r2SCAN ΔSCF on r2SCAN+rVV10 geometries gives a C atom (in C7H9Mn; bonded to 3 H and C) of the adsorbed product of the step Si-H* + Mn(EtCp)2 → Si-Mn(EtCp)* + EtCpH on silicon (100) surface in the 2×1 reconstruction with one hydrogen atom bonded to each dimer atom (adsorbed at a surface density of 0.85 × 10¹⁴ per cm²) (remark: not checked against measurements; the free molecule's spin state is unsure; the product may have lower forms) a ΔBE(C 1s) vs. gas-phase CH4 (reference C bonded to 4 H) of -0.94 eV, an initial-state contribution to the C 1s core-level shift relative to C bonded to 4 H in gas-phase CH4 of 0.89 eV and a C 1s core-level shift minus its initial-state part, relative to C bonded to 4 H in gas-phase CH4 of -1.83 eV.